| Crystal | Symmetry | Case | Functional | Remark | Result |
|---|---|---|---|---|---|
| CdI2-type hafnium disulfide | - | Rh replacing Hf, 1 in every 9 substituted | HSE06+D3(BJ) | - | ΔE_sub 4.91 eV |
| B2 ZrCo | Pm-3m | (110) surface, 6.7 Å film | DFT-r2SCAN | not the ground state | calculated VBM–CBM gap 0.00 eV |
| Ga2AlP3 | Cc | (010) surface, 5.8 Å film | DFT-PBEsol | - | γ_surf 1.02 J/m2 |
| AgZn2AlS4 | I-42m | Au substituting for Zn, 1 in 8 | DFT-r2SCAN | - | ΔE_sub 2.89 eV |
| zinc-blende cadmium sulphide | F-43m | Re replacing Cd, 1 in every 16 substituted | DFT-HSE06 | doubtful: it includes the strain energy of another functional's geometry | ΔE_sub 4.51 eV |
| AgCdInSe3 | Cm | (010) surface, 10.7 Å film | PBEsol+D3 | - | electron affinity (EA) 4.60 eV |
| lanthanum rhodium aluminum germanide La2RhAl4Ge2 | I4/mmm | (100) slab, 6.4 Å thick film | DFT-PBEsol | - | γ_surf 1.32 J/m2 |
| ScHfIrRh | F-43m | neutral Hf-on-Rh antisite, 32-atom cell, from the pure elements | PET-OMat-S (machine-learned potential) | - | defect formation energy 2.74 eV |
| hafnium titanium platinum selenide HfTiPt2Se8 | - | Nb replacing Pt (site 1 of 2) in a sheet, 1 in every 4 substituted | AM05 | - | total magnetic moment per cell 0.969 μ_B; largest on-site spin moment 0.358 μ_B |
| sodium silver chloride NaAg4Cl5 | I4/mmm | - | DFT-PBEsol | without LO-TO splitting | highest phonon wavenumber at q = 0 (without LO–TO splitting) 204 cm^-1 |
| intermetallic La2Cu3ZnSn4 | P-4m2 | - | MS2 | - | DOS near EF (about ±0.4 eV) 0.285 states/eV per atom |
| Fe7Ir | I4/mmm | (100) surface, 8.0 Å film | DFT-HSE06 | doubtful: it includes the strain energy of another functional's geometry | γ_surf 2.30 J/m2 |
| Hf2Pt2S3Se5 | - | Te replacing S (site 1 of 3) in a sheet, 1 in every 9 substituted | r2SCAN+D3(BJ)-ATM | - | ionization energy 5.89 eV |
| Zr4S5SeTe2 | Pm | 2D slab, 2 layers thick | rVV10 | doubtful | workfunction 5.27 eV |
| Pb7S3Se4 | C2/m | Br replacing S (site 1 of 2), 1 in every 9 substituted | DFT (LDA) | - | calculated largest Eg near the Fermi energy 0.256 eV; calculated HOMO-LUMO gap 0.000 eV |
| Ba2NiSbO6 | I4/mmm | - | PBEsol+DMFT | - | maximum dynamically screened moment of a d shell in the paramagnetic state 0.712 μ_B; largest instantaneous d-shell magnetic moment 1.413 μ_B |
| rubidium silver bromide RbAgBr3 | I4/m | neutral Rb monovacancy, 30-atom simulation cell | DFT-HSE06 | - | DOS near EF (about ±0.4 eV) 0.173 states/eV per atom |
| SrLaAgSTe2 | Cmcm | (010) surface, 7.2 Å film | HISS | - | calculated VBM–CBM gap 2.16 eV |
| intermetallic CoNi2Zn | R-3m | (11-20) slab, 5.0 Å thick film | DFT-PBEsol | - | γ_surf 2.25 J/m2 |
| V3PO7 | - | (11-20)-oriented film, slab thickness of about 8 Å, indexed in the ordered cell, V atoms nearest the surface replaced with Ti | PBEsol+U | - | ionization energy 6.08 eV |
| SnSiS3 | R3c | - | DFT-HSE06 | doubtful: it includes the strain energy of another functional's geometry | E_form -0.38 eV atom⁻¹ |
| scandium phosphide Sc3P | Pnma | neutral Sc monovacancy (14-fold site), 32-atom supercell, Sc-rich conditions | DFT-HSE06 | doubtful: it includes the strain energy of another functional's geometry | defect formation energy 2.90 eV |
| BiSe2Cl4 | P-1 | - | M06-HF | - | calculated VBM–CBM gap 5.79 eV |
| lithium magnesium cobalt nitride Li2MgCoN2 | R3m | - | PBEsol+SOC | not the ground state | magnetic moment 0.42 μB per atom |
| delafossite ScCuO2 | R-3m | Pb replacing Sc, 1 in every 13 substituted | DFT (LDA) | doubtful: the moment doesn't fit the electron count, so bands are partly filled on this k-mesh | total magnetic moment per cell 0.849 μ_B; largest on-site spin moment 0.134 μ_B |
| Rh5Ni4 | I4/mmm | (101) surface, 9.9 Å film | DFT-PBEsol | - | workfunction 5.02 eV |
| HfPdAu2 | Pmmn | (001) surface, 20.0 Å film | DFT (LDA) | doubtful: it includes the strain energy of another functional's geometry | γ_surf 1.82 J/m2 |
| KInSbH | R3m | (11-20) slab, 6.8 Å thick film | HISS | doubtful: it includes the strain energy of another functional's geometry | γ_surf 0.44 J/m2 |
| Y4AsSe3 | Pm-3m | Te replacing Se, 1 in every 12 substituted | PET-MAD-S 1.6 (machine-learned potential) | - | ΔE_sub 1.24 eV |
| Nb12PtSn3 | Pmmm | neutral Nb vacancy (site 5 of 5), 32-atom cell, from the pure elements | r2SCAN+SOC | - | defect formation energy 2.27 eV |
| NbTi2Si2C5 | P3m1 | - | DFT-r2SCAN | - | DOS near EF (about ±0.4 eV) 0.310 states/eV per atom |
| In7P4As3 | P1 | Sb substituting for P (site 4 of 4), 1 in 8 | r2SCAN+SOC | - | calculated largest Eg near the Fermi energy 0.373 eV; calculated HOMO-LUMO gap 0.373 eV |